Q: What does DFT-r2SCAN give for Ta5Mo4Pt [#123]?
A: The ω_p is 4.65 eV, the rms band velocity at the Fermi level is 5.04 ×10⁵ m/s, the ρ·λ is 12.5 ×10⁻¹⁶ Ω m², the minimum unscreened plasma frequency is 4.06 eV, the largest principal value of ω_p is 4.92 eV and the resistivity × MFP along the best axis is 10.8 ×10⁻¹⁶ Ω m².

Task: estimate the DFT-r2SCAN result for Y5Sc5Si6 [#38].
Answer: ω_p 1.80 eV, rms band velocity at the Fermi level 2.16 ×10⁵ m/s, ρ·λ 36.6 ×10⁻¹⁶ Ω m², minimum unscreened plasma frequency 1.69 eV, largest principal value of ω_p 1.88 eV and resistivity × MFP along the best axis 31.6 ×10⁻¹⁶ Ω m²

Task: estimate the DFT-r2SCAN result for MgIn6Ga8 [#148].
Answer: ω_p 5.96 eV, rms band velocity at the Fermi level 8.62 ×10⁵ m/s, ρ·λ 12.8 ×10⁻¹⁶ Ω m², minimum unscreened plasma frequency 5.79 eV, largest principal value of ω_p 6.30 eV and resistivity × MFP along the best axis 11.6 ×10⁻¹⁶ Ω m²

Q: What does DFT-r2SCAN give for La2Rh3CuGa4 [#115]?
A: The ω_p is 4.21 eV, the rms band velocity at the Fermi level is 4.38 ×10⁵ m/s, the ρ·λ is 12.7 ×10⁻¹⁶ Ω m², the minimum unscreened plasma frequency is 2.89 eV, the largest principal value of ω_p is 4.74 eV and the resistivity × MFP along the best axis is 9.82 ×10⁻¹⁶ Ω m².

Task: estimate the DFT-r2SCAN result for ScPdPtAl [#216].
Answer: ω_p 6.01 eV, rms band velocity at the Fermi level 7.08 ×10⁵ m/s and ρ·λ 9.81 ×10⁻¹⁶ Ω m²

Q: What does DFT-r2SCAN give for Sc2Cu4Ga3Al [#115]?
A: The ω_p is 5.82 eV, the rms band velocity at the Fermi level is 6.49 ×10⁵ m/s, the ρ·λ is 9.85 ×10⁻¹⁶ Ω m², the minimum unscreened plasma frequency is 5.40 eV, the largest principal value of ω_p is 6.02 eV and the resistivity × MFP along the best axis is 8.98 ×10⁻¹⁶ Ω m².

Task: estimate the DFT-r2SCAN result for ScPdGe [P-62m].
Answer: ω_p 3.71 eV, rms band velocity at the Fermi level 3.84 ×10⁵ m/s, ρ·λ 14.8 ×10⁻¹⁶ Ω m², minimum unscreened plasma frequency 3.09 eV, largest principal value of ω_p 4.72 eV and resistivity × MFP along the best axis 10.4 ×10⁻¹⁶ Ω m²

Task: estimate the DFT-r2SCAN result for MgPd6Cu2 [P42/mnm].
Answer: ω_p 4.48 eV, rms band velocity at the Fermi level 4.07 ×10⁵ m/s, ρ·λ 12.0 ×10⁻¹⁶ Ω m², minimum unscreened plasma frequency 4.44 eV, largest principal value of ω_p 4.57 eV and resistivity × MFP along the best axis 10.5 ×10⁻¹⁶ Ω m²

Q: What does DFT-r2SCAN give for ZrTa5Nb4 [#123]?
A: The ω_p is 6.24 eV, the rms band velocity at the Fermi level is 4.65 ×10⁵ m/s, the ρ·λ is 6.21 ×10⁻¹⁶ Ω m², the minimum unscreened plasma frequency is 4.21 eV, the largest principal value of ω_p is 7.04 eV and the resistivity × MFP along the best axis is 4.84 ×10⁻¹⁶ Ω m².

Task: estimate the DFT-r2SCAN result for Mo6Fe11C5 [#12].
Answer: ω_p 2.25 eV, rms band velocity at the Fermi level 1.94 ×10⁵ m/s, ρ·λ 20.3 ×10⁻¹⁶ Ω m², minimum unscreened plasma frequency 2.19 eV, largest principal value of ω_p 2.36 eV and resistivity × MFP along the best axis 18.7 ×10⁻¹⁶ Ω m²

Q: What does DFT-r2SCAN give for NiGe4 [I4/mmm]?
A: The ω_p is 7.39 eV, the rms band velocity at the Fermi level is 9.77 ×10⁵ m/s, the ρ·λ is 9.21 ×10⁻¹⁶ Ω m², the minimum unscreened plasma frequency is 6.82 eV, the largest principal value of ω_p is 7.66 eV and the resistivity × MFP along the best axis is 8.82 ×10⁻¹⁶ Ω m².

Q: What does r2SCAN+rVV10 give for La6SnBi2Te3 [#12]?
A: The ω_p is 3.20 eV, the rms band velocity at the Fermi level is 6.13 ×10⁵ m/s, the ρ·λ is 30.1 ×10⁻¹⁶ Ω m², the minimum unscreened plasma frequency is 3.19 eV, the largest principal value of ω_p is 3.23 eV and the resistivity × MFP along the best axis is 29.4 ×10⁻¹⁶ Ω m².

Q: What does DFT-r2SCAN give for Y3Zr [#187]?
A: The ω_p is 2.52 eV, the rms band velocity at the Fermi level is 3.10 ×10⁵ m/s, the ρ·λ is 25.8 ×10⁻¹⁶ Ω m², the minimum unscreened plasma frequency is 1.20 eV, the largest principal value of ω_p is 2.97 eV and the resistivity × MFP along the best axis is 18.7 ×10⁻¹⁶ Ω m².

Task: estimate the DFT-r2SCAN result for CuSn2S4 [#227].
Answer: ω_p 3.21 eV, rms band velocity at the Fermi level 4.44 ×10⁵ m/s and ρ·λ 22.4 ×10⁻¹⁶ Ω m²

Q: What does DFT-r2SCAN give for LaRu2P [#63]?
A: The ω_p is 2.10 eV, the rms band velocity at the Fermi level is 2.62 ×10⁵ m/s, the ρ·λ is 31.2 ×10⁻¹⁶ Ω m², the minimum unscreened plasma frequency is 1.52 eV, the largest principal value of ω_p is 2.65 eV and the resistivity × MFP along the best axis is 20.7 ×10⁻¹⁶ Ω m².

Task: estimate the DFT-r2SCAN result for IrPt4 [#166].
Answer: ω_p 6.89 eV, rms band velocity at the Fermi level 4.11 ×10⁵ m/s, ρ·λ 4.96 ×10⁻¹⁶ Ω m², minimum unscreened plasma frequency 5.66 eV, largest principal value of ω_p 7.43 eV and resistivity × MFP along the best axis 4.37 ×10⁻¹⁶ Ω m²

Q: What does DFT-r2SCAN give for Y5ScAg6 [Cmmm]?
A: The ω_p is 4.47 eV, the rms band velocity at the Fermi level is 5.50 ×10⁵ m/s, the ρ·λ is 14.2 ×10⁻¹⁶ Ω m², the minimum unscreened plasma frequency is 4.42 eV, the largest principal value of ω_p is 4.55 eV and the resistivity × MFP along the best axis is 13.7 ×10⁻¹⁶ Ω m².

Q: What does DFT-r2SCAN give for La6AsO12 [R-3]?
A: The ω_p is 0.71 eV, the rms band velocity at the Fermi level is 0.78 ×10⁵ m/s, the ρ·λ is 82.0 ×10⁻¹⁶ Ω m², the minimum unscreened plasma frequency is 0.66 eV, the largest principal value of ω_p is 0.74 eV and the resistivity × MFP along the best axis is 76.1 ×10⁻¹⁶ Ω m².

Q: What does DFT-r2SCAN give for Ca2Au2Zn3 [#12]?
A: The ω_p is 4.95 eV, the rms band velocity at the Fermi level is 6.72 ×10⁵ m/s, the ρ·λ is 14.9 ×10⁻¹⁶ Ω m², the minimum unscreened plasma frequency is 3.33 eV, the largest principal value of ω_p is 5.71 eV and the resistivity × MFP along the best axis is 11.6 ×10⁻¹⁶ Ω m².

Task: estimate the DFT-r2SCAN result for Sc2Mg2CuAu2Zn [#115].
Answer: ω_p 5.27 eV, rms band velocity at the Fermi level 5.93 ×10⁵ m/s, ρ·λ 11.2 ×10⁻¹⁶ Ω m², minimum unscreened plasma frequency 5.17 eV, largest principal value of ω_p 5.32 eV and resistivity × MFP along the best axis 10.9 ×10⁻¹⁶ Ω m²

Q: What does DFT-r2SCAN give for Sc3Zr2In4 [#12]?
A: The ω_p is 1.82 eV, the rms band velocity at the Fermi level is 2.30 ×10⁵ m/s, the ρ·λ is 37.7 ×10⁻¹⁶ Ω m², the minimum unscreened plasma frequency is 1.41 eV, the largest principal value of ω_p is 2.42 eV and the resistivity × MFP along the best axis is 22.8 ×10⁻¹⁶ Ω m².

Task: estimate the DFT-r2SCAN result for BaNi2As4 [#139].
Answer: ω_p 3.02 eV, rms band velocity at the Fermi level 4.44 ×10⁵ m/s, ρ·λ 26.2 ×10⁻¹⁶ Ω m², minimum unscreened plasma frequency 2.51 eV, largest principal value of ω_p 3.24 eV and resistivity × MFP along the best axis 23.4 ×10⁻¹⁶ Ω m²

Task: estimate the r2SCAN+rVV10 result for KRuP [P4/nmm].
Answer: ω_p 2.61 eV, rms band velocity at the Fermi level 4.54 ×10⁵ m/s, ρ·λ 34.5 ×10⁻¹⁶ Ω m², minimum unscreened plasma frequency 1.78 eV, largest principal value of ω_p 2.94 eV and resistivity × MFP along the best axis 29.7 ×10⁻¹⁶ Ω m²

Q: What does DFT-r2SCAN give for NbNiAs [#62]?
A: The ω_p is 2.10 eV, the rms band velocity at the Fermi level is 4.20 ×10⁵ m/s, the ρ·λ is 48.1 ×10⁻¹⁶ Ω m², the minimum unscreened plasma frequency is 1.96 eV, the largest principal value of ω_p is 2.16 eV and the resistivity × MFP along the best axis is 45.9 ×10⁻¹⁶ Ω m².

Task: estimate the DFT-r2SCAN result for Hf4CO [#109].
Answer: ω_p 2.91 eV, rms band velocity at the Fermi level 4.29 ×10⁵ m/s, ρ·λ 26.9 ×10⁻¹⁶ Ω m², minimum unscreened plasma frequency 2.52 eV, largest principal value of ω_p 3.56 eV and resistivity × MFP along the best axis 17.7 ×10⁻¹⁶ Ω m²

Q: What does DFT-r2SCAN give for YbIn2P2 [#166]?
A: The ω_p is 0.81 eV, the rms band velocity at the Fermi level is 3.33 ×10⁵ m/s, the ρ·λ is 270 ×10⁻¹⁶ Ω m², the minimum unscreened plasma frequency is 0.69 eV, the largest principal value of ω_p is 1.02 eV and the resistivity × MFP along the best axis is 178 ×10⁻¹⁶ Ω m².

Task: estimate the DFT-r2SCAN result for YSc2AgO [#123].
Answer: ω_p 2.47 eV, rms band velocity at the Fermi level 2.19 ×10⁵ m/s, ρ·λ 19.7 ×10⁻¹⁶ Ω m², minimum unscreened plasma frequency 2.20 eV, largest principal value of ω_p 2.94 eV and resistivity × MFP along the best axis 14.9 ×10⁻¹⁶ Ω m²

Task: estimate the DFT-r2SCAN result for Ti2RuCu [P4/mmm].
Answer: ω_p 4.40 eV, rms band velocity at the Fermi level 3.28 ×10⁵ m/s, ρ·λ 9.27 ×10⁻¹⁶ Ω m², minimum unscreened plasma frequency 4.22 eV, largest principal value of ω_p 4.73 eV and resistivity × MFP along the best axis 8.23 ×10⁻¹⁶ Ω m²

Q: What does DFT-r2SCAN give for SrPt2In [Pmma]?
A: The ω_p is 4.77 eV, the rms band velocity at the Fermi level is 6.48 ×10⁵ m/s, the ρ·λ is 14.9 ×10⁻¹⁶ Ω m², the minimum unscreened plasma frequency is 4.21 eV, the largest principal value of ω_p is 5.22 eV and the resistivity × MFP along the best axis is 12.3 ×10⁻¹⁶ Ω m².

Task: estimate the DFT-r2SCAN result for IrO3 [R-3c].
Answer: ω_p 3.57 eV, rms band velocity at the Fermi level 3.41 ×10⁵ m/s, ρ·λ 14.0 ×10⁻¹⁶ Ω m², minimum unscreened plasma frequency 3.25 eV, largest principal value of ω_p 4.14 eV and resistivity × MFP along the best axis 10.8 ×10⁻¹⁶ Ω m²

Q: What does DFT-r2SCAN give for RhPdZn2 [#123]?
A: The ω_p is 5.70 eV, the rms band velocity at the Fermi level is 9.11 ×10⁵ m/s, the ρ·λ is 14.2 ×10⁻¹⁶ Ω m², the minimum unscreened plasma frequency is 5.55 eV, the largest principal value of ω_p is 5.77 eV and the resistivity × MFP along the best axis is 13.8 ×10⁻¹⁶ Ω m².

Task: estimate the DFT-r2SCAN result for Mn2FeNi [#119].
Answer: ω_p 4.37 eV, rms band velocity at the Fermi level 3.94 ×10⁵ m/s, ρ·λ 11.1 ×10⁻¹⁶ Ω m², minimum unscreened plasma frequency 4.06 eV, largest principal value of ω_p 4.93 eV and resistivity × MFP along the best axis 8.81 ×10⁻¹⁶ Ω m²